Simulation summary

rhombohedral Co₃NiSi₄ (R3), neutral V_{Si} defect (next to 6 Co, 1 Ni and 6 Si), 32-atom supercell, elemental reference states; DFT-PBEsol; formation energy 1.78 eV
trigonal Ge₃Si₂Sn (P3m1), neutral Si_{Ge} defect (next to 4 Ge), 24-atom supercell, elemental reference states; rSCAN (remark: doubtful: it includes the strain energy of another functional's geometry); formation energy 0.08 eV
hexagonal BiO₂SSc (P6̄m2), neutral V_{O} defect (4-fold site), 30-atom supercell, elemental reference states; MACE-MPA-0 (machine-learned potential); formation energy 3.73 eV
trigonal Al₃Ni₂Ti (P3̄m1), neutral Al_{Ni} defect, 24-atom supercell, elemental reference states; PET-OMat-S (machine-learned potential); formation energy 0.59 eV
B1 MgO, neutral Liᵢ defect, supercell of 54 atoms, under oxygen-rich conditions; DFT (LDA) (remark: doubtful: it includes the strain energy of another functional's geometry); formation energy 4.90 eV
monoclinic Al₃As₅In₂ (C2), neutral In_{As} defect (site 3 of 3), 40-atom supercell, elemental reference states; DFT-r2SCAN (remark: doubtful: it includes the strain energy of another functional's geometry); formation energy 3.28 eV
monoclinic Al₈SSe₇ (Cm), neutral V_{Se} defect (site 3 of 7), 32-atom supercell, elemental reference states; PBE+D3(BJ); formation energy 3.33 eV
tetragonal LaNaO₁₂Sr₂Ti₄ (P4̄2m), neutral Na_{Ti} defect, 40-atom supercell, elemental reference states; DFT-PBE; formation energy 10.91 eV